| crystal | symmetry | method | atomic volume [Å³/atom] |
|---|---|---|---|
| CdGeS2 | I4/mcm, #140 | DFT (PBEsol) | 25.0 |